Calculated properties

Formula & Symmetry & Theory & Static dielectric constant \\
\hline
BiOSe & I4/mmm & r2SCAN & 88.3 \\
Mg$_2$GeSe$_4$ & Pnma, No. 62 & r2SCAN & 10.6 \\